Task: estimate the OFR2 result for TiPdS2 (P-6m2).
Answer: N(E) within ~0.2 eV of EF 0.824 states/eV per atom and Fermi velocity averaged over the Fermi surface 2.496 10⁵ m/s

Q: What does HSE12s give for AlCo2Mn (Fm-3m) (under biaxial strain of -0.8% in the (001) plane) (remark: doubtful)?
A: The volume per atom is 14.1 Å³/atom.